{"compound": "rock salt HgO", "method": "r2SCAN+rVV10", "formation energy [eV atom⁻¹]": -0.3, "observed": "HgO (Pnma): formation enthalpy = -90.79 kJ/mol, or -0.4705 eV/atom (298 K)"}